Simulation summary

Within vdW-DF, In2Ir3Zr2 in #166 is found to have a density of states within about 0.4 eV of the Fermi level of 0.368 states/eV per atom. Within OFR2, V_Au^0 in AuInSnZr in #47 (periodic cell with 32 atoms) is found to have a density of states within about 0.4 eV of the Fermi level of 0.425 states/eV per atom. Within HSE03, Sc3AuIn2 in P4/mmm is found to have a density of states within about 0.4 eV of the Fermi level of 0.664 states/eV per atom. CoRu3TaTi3 in #99 was studied in DFT-PBEsol, where its density of states within about 0.4 eV of the Fermi level equals 0.592 states/eV per atom, its spin polarisation near the Fermi level equals 11.10 % and its largest spin moment on one atom equals 1.229 μB.